Simulation summary

monoclinic Ge1 Pt5 (C2/m) by LDA -> net spin moment 0.0 μB per atom